DFT results

Compound	Case	Functional	Remark	Result
β-Si<sub>3</sub>N<sub>4</sub>(0001) with a mixed termination of 6.0 NH<sub>2</sub> nm⁻² and 6.0 NH nm⁻²	etch step (*N)2(*NH)SiF + HF(g) + H2O(g) → (*N)2SiF2···*NH2 + H2O(g) (HF adding across the Si-N back bond (to *NH), with H2O as the proton's relay; biaxially strained by -4%), A<sub>cell</sub> = 1.38 nm²	r²SCAN+rVV10	other bonds change too	slab HOMO energy vs. vacuum after reaction, with any gas-phase product removed -4.40 eV; lowest unoccupied energy level of the slab relative to vacuum after the reaction step and removal of any gaseous product -0.68 eV; change in outward dipole moment per cell after the reaction step and removal of any gaseous product, relative to the surface before the step -0.08 e Å
hydroxylated α-cristobalite SiO<sub>2</sub>(101) (single silanols, 4.9 OH/nm²)	reaction O-AlH2(NEtMe2)* + H2O → O-AlH(OH)(NEtMe2)* + H2 (co-reactant's ligand exchange; following O-H* + AlH3(NEtMe2) → O-AlH2(NEtMe2)* + H2; the grafted Al is bonded to one O of the surface), A<sub>cell</sub> = 1.63 nm²	r²SCAN+rVV10	-	slab HOMO energy vs. vacuum after reaction (any gas-phase product removed) -6.76 eV; energy of the slab's lowest unoccupied state relative to the vacuum level after reaction and removal of any gas-phase product -0.82 eV; change in outward dipole moment per cell from the pre-reaction to the post-reaction surface (any gaseous product removed) 0.10 e Å
hydroxylated α-Al2O3(1-102), with 4.1 terminal OH and 4.1 bridging OH per nm²	etch step HCl(g) → Cl (on 1 Al) + H (on 1 OH) (HCl splitting its H-Cl bond, starting over Al and O), 1.22 nm² cell	r²SCAN+rVV10	-	highest occupied level of the slab relative to the vacuum level before reaction -6.53 eV; E<sub>LUMO</sub> (slab, before reaction, vs. vacuum) -1.34 eV; outward supercell dipole with surface-bound products minus that of the starting surface -0.03 e Å
bare Ge(111), with adatoms and rest atoms (2×2)	etch step COF2(g) → COF (on 1 Ge) + F (on 1 Ge) (COF2 breaking its C-F bond), A<sub>cell</sub> = 1.66 nm²	r²SCAN+rVV10	its k-points omit Γ, so the gap may be too wide	highest occupied level of the slab relative to the vacuum level before reaction -4.79 eV; E<sub>LUMO</sub> (slab, before reaction, vs. vacuum) -4.20 eV
Si(100)-(2×1), with one H on each dimer atom	etch step (*Si)2(*SiH)SiH + H2O2(g) → (*Si)(*SiH)SiH(OH) + *Si(OH) (H2O2 breaking the Si-Si back bond; biaxially strained by -2%), 1.14 nm² cell	r²SCAN+rVV10	its k-points omit Γ, so the gap may be too wide	highest occupied level of the slab relative to the vacuum level before reaction -5.05 eV; E<sub>LUMO</sub> (slab, before reaction, vs. vacuum) -3.39 eV; slab HOMO energy vs. vacuum after reaction, with any gas-phase product removed -4.89 eV; lowest unoccupied energy level of the slab relative to vacuum after the reaction step and removal of any gaseous product -3.23 eV
4H-SiC(0001) slab whose top-layer Si atoms are each capped with a single H	etch step (*C)3Si• + ClF3(g) → (*C)3SiF + ClF2(g) (the dangling bond taking F from ClF3), A<sub>cell</sub> = 0.98 nm²	r²SCAN+rVV10	a structure isn't fully relaxed; on the hexagonally stacked one of this polytype's two terraces	slab HOMO energy vs. vacuum after reaction, with any gas-phase product removed -6.31 eV; lowest unoccupied energy level of the slab relative to vacuum after the reaction step and removal of any gaseous product -3.49 eV; change in outward dipole moment per cell after the reaction step and removal of any gaseous product, relative to the surface before the step -0.10 e Å